gaseous BiI3⁺, doublet, rearranged, cation of: bismuth triiodide by ωB97X-D3(BJ) → Hirshfeld partial charge on bismuth 0.58 e, lowest Hirshfeld partial charge on any I atom 0.04 e, max. Hirshfeld charge on one I atom 0.19 e, net Hirshfeld spin population at the Bi site 0.00, lowest Hirshfeld spin population (Nα − Nβ) on one I atom -0.01, maximum Hirshfeld spin population ρs(I) 0.50
gaseous BiF4⁻, singlet, anion of: bismuth tetrafluoride by ωB97X-D3(BJ) → Hirshfeld partial charge on bismuth 0.59 e, lowest Hirshfeld partial charge on any F atom -0.46 e, max. Hirshfeld charge on one F atom -0.34 e
gaseous Bi(SH), name: (sulfanyl)bismuth by ωB97X-D3(BJ) → Hirshfeld partial charge on bismuth 0.15 e, net charge on the sulfhydryl group from Hirshfeld population analysis -0.15 e, net Hirshfeld spin population at the Bi site 1.84, Hirshfeld spin population on the sulfanyl ligand 0.16
gaseous Bi(OH)⁻, doublet, anion of: hydroxobismuth by ωB97X-D3(BJ) → Hirshfeld partial charge on bismuth -0.63 e, sum of Hirshfeld atomic charges over the OH ligand -0.37 e, net Hirshfeld spin population at the Bi site 0.94, OH ligand Hirshfeld spin population 0.07
gaseous Bi(OH)3⁻, doublet, anion of: trihydroxobismuth by ωB97X-D3(BJ) → Hirshfeld partial charge on bismuth 0.23 e, lowest Hirshfeld group charge among the hydroxyl ligands -0.47 e, most positive Hirshfeld partial charge on a single hydroxide ligand -0.34 e, net Hirshfeld spin population at the Bi site 0.83, lowest Hirshfeld spin population among the hydroxide ligands 0.04, highest sum of Hirshfeld atomic spin populations over one hydroxo ligand 0.07
gaseous BiPh3, name: triphenylbismuth by ωB97X-D3(BJ) → Hirshfeld partial charge on bismuth 0.36 e, Hirshfeld charge on each phenyl ligand -0.12 e
gaseous BiF3⁻, doublet, anion of: bismuth trifluoride by ωB97X-D3(BJ) → Hirshfeld partial charge on bismuth 0.37 e, Hirshfeld atomic charge of each F -0.45 e, net Hirshfeld spin population at the Bi site 0.88, Hirshfeld spin population per F atom 0.04
gaseous BiI⁺, doublet, cation of: bismuth monoiodide by ωB97X-D3(BJ) → Hirshfeld partial charge on bismuth 0.80 e, Hirshfeld partial charge on iodine 0.20 e, net Hirshfeld spin population at the Bi site 0.88, net Hirshfeld spin population at the I site 0.12